Computed values

crystal  system  method  remark  result
hydrogen-covered germanium (001)-2×1 surface with its in-plane lattice parameter changed by −3.0%  reaction H* + H* → H2(g) (recombinative desorption) with one atom from each of two neighbouring top atoms that aren't dimerised (GeH-H and GeH-H), 2.41 nm² supercell  r²SCAN+rVV10  this method missed its lab check on barriers; a lower path may exist  forward reaction barrier, E_a,fwd 2.13 eV; reverse barrier height with respect to the products in their adsorbed state 2.19 eV
In-Ga-O in the amorphous phase (In:Ga at. ratio 1:2)  Ga atom (neighbours O at 1.82, 1.94 and 1.98 Å; nearest metal Ga at 2.89 Å; 1.78 Å from the defect) with the most spin in its sphere at an O vacancy (charge +1; the missing O was bonded to 3 Ga; nearest metals Ga at 1.8 Å, Ga at 2.3 Å, Ga at 2.7 Å, Ga at 2.9 Å and Ga at 3.0 Å)  r2SCAN  not checked against measurements; a learned potential made the glass; it may ionize in a larger cell; this method's Ga and In couplings were 30 to 70% too small in two measured radicals; the isotropic part lacks core polarization; this form is never the stable one in HSE06  ⁶⁹Ga isotropic hyperfine coupling constant 3189 MHz; gallium-69 principal hyperfine value of least magnitude 3121 MHz; principal ⁶⁹Ga HFCC (middle in magnitude) 3123 MHz; largest-magnitude principal value of the ⁶⁹Ga hyperfine tensor 3324 MHz
gaseous BH3(PMe3)  name: trihydrido(trimethylphosphine)boron  PBE0-D3(BJ)//ωB97X-D3(BJ)  not checked against measurements  VIE 9.77 eV; adiabatic ionization energy 8.55 eV
amorphous In-Ga-Zn-O (In:Ga:Zn = 1:3:6)  Zn atom (with a share of the trapped electrons; neighbours O at 1.97, 2.04 and 2.07 Å; nearest metal Zn at 2.50 Å; 3.55 Å from the defect) at interstitial H (charge -1; as a hydroxyl; nearest metals Ga at 2.3 Å, Zn at 2.4 Å, Zn at 2.5 Å, Zn at 2.6 Å and Zn at 2.6 Å)  HSE06 ΔSCF on r²SCAN geometries  not checked against measurements; a learned potential made the glass; metals trap two of the electrons, and in HSE06 such forms are almost never as stable as charge +1; includes a lasting rearrangement of the glass; without the cell's charged background, about 0.2 eV higher per unit of positive charge  E_B(Zn 2p) − ⟨E_B(Zn 2p, defect-free film)⟩ -0.14 eV
otherwise H-covered Si(001)-2×1  band of the scissor of SiH2 bonded to two Si (one mode per cell) at the reacting site before the step Cl* + H* → HCl(g) (with one atom from each of two neighbouring top atoms that aren't dimerised (SiH-Cl and SiH-H); each site atom also has an outer H), 2.4 nm² cell  rev-vdW-DF2  -  harmonic vibrational frequency 874 cm^-1
gas-phase dissociative electron attachment e⁻ + HfCp2(OH)2 → HfCp2(OH)⁻ + OH  -  ωB97M-V//ωB97X-D3(BJ)  not checked against measurements  thermochemical onset at 0 K 4.90 eV
Zn at the Σ5 (210)[001] symmetric tilt grain boundary in bcc Mo  1.13 solute atoms per nm²  r2SCAN  this method missed its lab check  ΔE_seg of the lowest-energy segregation site vs. the most stable bulk Mo site (negative = favourable) -0.63 eV
perovskite SrTiO3 with 1 Zn for Ti and 2 La for Sr in 4 formula units  lowest arrangement found, stress-free, space group P1, pseudocubic axes a ≤ b ≤ c  PBEsol on r²SCAN+rVV10 geometries  not checked against measurements  average a-axis dynamical effective charge of strontium 2.59 e; mean Sr BEC along b 2.56 e; average Born effective charge of Sr along the c axis 2.77 e; average a-axis dynamical effective charge of lanthanum 4.46 e; mean La BEC along b 4.37 e; average Born effective charge of La along the c axis 3.88 e